DFT results

We ran r2SCAN on a neutral arsenic monovacancy (V_As) (site 2 of 2) in ScYAs2O8 in I-4m2 (36-atom cell, μ_i = μ_i(pure element)) and found that its E_f is 9.09 eV.
When a neutral gallium monovacancy (v_Ga) in GaNiV in P63/mmc (36-atom cell, μ_i = μ_i(pure element)) is calculated with MACE-MPA-0 (machine-learned potential), the E_f is 1.72 eV.
When a neutral tantalum monovacancy (v_Ta) in V3WTa2C6 in C2/m (24-atom cell, μ_i = μ_i(pure element)) is calculated with r2SCAN, the E_f is 4.05 eV.
When a neutral gallium monovacancy (V_Ga) in GaIr3La2 in R-3m (24-atom cell, μ_i = μ_i(pure element)) is calculated with vdW-DF3-opt1 (remark: doubtful: it includes the strain energy of another functional's geometry), the E_f is 2.78 eV.
When neutral germanium on the nickel site (Ge_Ni) in RuNiBaGe2 in I-4m2 (25-atom cell, μ_i = μ_i(pure element)) is calculated with PBEsol, the E_f is 1.60 eV.
When a neutral S interstitial in K2HSBr in P21/m (40-atom cell, from the pure elements) is calculated with PET-MAD-S 1.6 (machine-learned potential), the E_f is 0.83 eV.
When a neutral tellurium monovacancy (V_Te) (next to 1 Hg and 3 Mg) in ZnHgMg2Te4 in Pm (32-atom cell, μ_i = μ_i(pure element)) is calculated with HSE06 (remark: doubtful: it includes the strain energy of another functional's geometry), the E_f is 2.36 eV.
We ran LDA on the neutral phosphorus self-interstitial (P_i) in GaIn3P4 in Pmm2 (32-atom cell, μ_i = μ_i(pure element)) (remark: doubtful: it includes the strain energy of another functional's geometry) and found that its E_f is 2.52 eV.
When a neutral oxygen monovacancy (V_O) (site 3 of 4) in Zn2CuP2O8 in P-1 (26-atom cell, μ_i = μ_i(pure element)) is calculated with r2SCAN (remark: doubtful), the E_f is 4.85 eV.
When a neutral palladium monovacancy (V_Pd) in Ga8Pd4Y in C2/m (26-atom cell, μ_i = μ_i(pure element)) is calculated with rMS-RPBEl (remark: doubtful: it includes the strain energy of another functional's geometry), the E_f is 1.49 eV.
When neutral bromine on the phosphorus site (Br_P) in Zn2PBr in I-42d (32-atom cell, μ_i = μ_i(pure element)) is calculated with LDA (remark: doubtful: it includes the strain energy of another functional's geometry), the E_f is 1.83 eV.
We ran r2SCAN on neutral sulfur on the selenium site (S_Se) in Pb4S2SeTe in R-3m (32-atom cell, μ_i = μ_i(pure element)) and found that its E_f is 0.03 eV.
We ran r2SCAN on the neutral scandium self-interstitial (Sc_i) in Sn3Sc4 in I-43d (28-atom supercell, Sn-rich conditions) and found that its E_f is 4.05 eV.
We ran PET-MAD-S 1.6 (machine-learned potential) on a neutral phosphorus monovacancy (V_P) (site 1 of 2) in In7P2Sb5 in P1 (28-atom cell, μ_i = μ_i(pure element)) and found that its E_f is 2.37 eV.
We ran r2SCAN on neutral palladium on the silicon site (Pd_Si) in PdHfSi in Pnma (24-atom cell, μ_i = μ_i(pure element)) and found that its E_f is 1.96 eV.
When a neutral calcium monovacancy (V_Ca) in LaCaSe2 in I41/amd (32-atom cell, μ_i = μ_i(pure element)) is calculated with PET-MAD-S 1.6 (machine-learned potential), the E_f is 1.56 eV.